Computed values

Q: What does LDA give for CuHg2AlS4 (space group #82) (remark: doubtful: the gap is so narrow that the bands may be inverted)?
A: The average electron effective mass is 0.06 m0.

Q: What does r²SCAN+D3(BJ) give for a nanosheet of InSbSe (space group #6) (1-layer-thick film)?
A: The average electron effective mass is 0.23 m0.

Q: What does HSE give for Cs2Rh2SeS3 (space group #8) (remark: doubtful)?
A: The average electron effective mass is 0.38 m0.

Task: estimate the GGA-PBEsol result for MgBeSi2As3P (space group #1).
Answer: average electron effective mass 0.43 m0

Q: What does r²SCAN give for BaScCuSe3 (space group #63)?
A: The average electron effective mass is 0.68 m0.

Task: estimate the GGA-PBEsol result for CuAg2InTiSe4 (space group P-42m).
Answer: average electron effective mass 0.65 m0

Q: What does rMS-RPBEl give for LaTlSSe (space group #160)?
A: The average electron effective mass is 0.89 m0.

Q: What does mBJ give for YScTaNbO8 (space group P2)?
A: The average electron effective mass is 2.68 m0.

Task: estimate the LDA result for Pb4O2SBr2 (space group #12).
Answer: average electron effective mass 0.28 m0

Task: estimate the r²SCAN result for Ba3Mg4Zn2Sb6 (space group #157) (remark: doubtful).
Answer: average electron effective mass 0.32 m0

Task: estimate the HSE result for Cs2I3BrF2 (space group I4mm).
Answer: average electron effective mass 0.43 m0

Task: estimate the LDA result for Ga2Ge2O7 (space group #14).
Answer: average electron effective mass 0.29 m0